DFT results

CaFe2PN in Cmcm by r2SCAN meta-GGA → DOS at EF 0.10 per eV per atom
Ba2PtGa3 in Fmmm by r2SCAN meta-GGA → DOS at EF 0.56 per eV per atom
Cs2AgInAt6 in Fm-3m by r²SCAN+rVV10 → DOS at EF 0.16 per eV per atom
L10 PtZn in P4/mmm by r2SCAN meta-GGA → DOS at EF 0.29 per eV per atom
TiFeIn5 in P4/mmm by r2SCAN meta-GGA → DOS at EF 0.49 per eV per atom
Sc3PdSe in Cmcm by r2SCAN meta-GGA → DOS at EF 0.59 per eV per atom
BaCaMgAu2 in I-4m2 by r2SCAN meta-GGA → DOS at EF 0.64 per eV per atom
Mn3PdPt12 in P4/mmm by r2SCAN meta-GGA → DOS at EF 0.75 per eV per atom
Gd3Mg3CuAl2 in P-62m by r2SCAN meta-GGA → DOS at EF 0.42 per eV per atom
Nb6Ru5Ir in Cm by r2SCAN meta-GGA → DOS at EF 0.51 per eV per atom
Ag4PuF10 in I4/m by r²SCAN+U → DOS at EF 0.47 per eV per atom
LaSn2Ge in P4/mmm by r2SCAN meta-GGA → DOS at EF 0.57 per eV per atom
LuNi2Be3 in P6/mmm by r2SCAN meta-GGA → DOS at EF 0.45 per eV per atom
VOTe in Pmmn by r²SCAN+rVV10 → DOS at EF 0.31 per eV per atom
C36 NbZn2 by r2SCAN meta-GGA → DOS at EF 0.28 per eV per atom
Pr7SiBr12 in R-3 by r²SCAN+rVV10 → DOS at EF 0.40 per eV per atom